Computed values

hafnium monocarbide (HfC) in P63mc, (11-20)-oriented surface, 3.8 Å thick by GGA-PBEsol -> calculated bandgap 0.0 eV
TlGaTeSe in Ima2 by WC -> volume 28 Å3/atom
Bi2O2IBr in Pmn21 by GGA-PBEsol -> bulk elastic modulus 34 GPa
fluorite-type LuH2 in Fm-3m, Ti substituting for Lu, 1 in 8 by GGA-PBEsol -> DOS within ~0.4 eV of E_F 0.213 states/eV per atom